Sn₂CuAg in Pmm2, #25, on the lattice of AgCuAl2
functional: LAK
near-Fermi-level density of states (DOS, window half-width ≈ 0.2 eV): 0.311 states/eV per atom
average Fermi velocity: 10.95 10⁵ m/s

VSnS₄, two-dimensional structure
functional: r2SCAN+rVV10
near-Fermi-level density of states (DOS, window half-width ≈ 0.2 eV): 0.310 states/eV per atom
spin polarization ratio near the Fermi energy: 84.60 %
maximum site-projected spin moment: 1.115 Bohr magnetons

MoSiC₂ in P6₃mc, #186
functional: DFT (PBE)
near-Fermi-level density of states (DOS, window half-width ≈ 0.2 eV): 0.445 states/eV per atom

In2AgCu in P-6m2
functional: DFT (PBEsol)
near-Fermi-level density of states (DOS, window half-width ≈ 0.2 eV): 0.338 states/eV per atom
average Fermi velocity: 9.912 10⁵ m/s
VRH shear modulus G: 16.22 GPa
modulus of elasticity (Hill average): 45.57 GPa
C11: 87.25 GPa
C12: 73.05 GPa

Cd₂SeTe in R3̄m, #166
functional: r2SCAN meta-GGA
near-Fermi-level density of states (DOS, window half-width ≈ 0.2 eV): 0.229 states/eV per atom
average Fermi velocity: 4.199 10⁵ m/s

Zr2PtNi in Amm2, +1.5% biaxial strain in the (001) plane
functional: DFT (PBE)
near-Fermi-level density of states (DOS, window half-width ≈ 0.2 eV): 0.682 states/eV per atom
average Fermi velocity: 3.310 10⁵ m/s

PdCr2RuP4 in P-3m1, +1.2% biaxial strain in the (0001) plane
functional: DFT (PBE)
near-Fermi-level density of states (DOS, window half-width ≈ 0.2 eV): 0.558 states/eV per atom
strain energy: 2.142 meV atom⁻¹
avg. in-plane stress (+ = tension): 2.420 GPa

hcp Cu, +2.4% biaxial strain in the (11-20) plane
functional: DFT (PBEsol)
near-Fermi-level density of states (DOS, window half-width ≈ 0.2 eV): 0.327 states/eV per atom
average Fermi velocity: 9.659 10⁵ m/s
avg. in-plane stress (+ = tension): 5.534 GPa

delta-WN in P-6m2
functional: DFT (PBE)
remark: doubtful: the k-mesh, or the interpolation on it, may be too coarse
near-Fermi-level density of states (DOS, window half-width ≈ 0.2 eV): 0.520 states/eV per atom

In₃Ag₃Mg₂ in P6̄m2, #187, +2.4% biaxial strain in the (0001) plane
functional: DFT (PBE)
near-Fermi-level density of states (DOS, window half-width ≈ 0.2 eV): 0.307 states/eV per atom
strain energy: 4.785 meV atom⁻¹
avg. in-plane stress (+ = tension): 1.589 GPa

Pt₆GeTa in P4/mmm, #123, at 1.5 GPa
functional: DFT (PBEsol)
near-Fermi-level density of states (DOS, window half-width ≈ 0.2 eV): 0.575 states/eV per atom

MnCoSn in P63/mmc
functional: SCAN
near-Fermi-level density of states (DOS, window half-width ≈ 0.2 eV): 0.410 states/eV per atom
spin polarization ratio near the Fermi energy: -14.36 %
maximum site-projected spin moment: 3.602 Bohr magnetons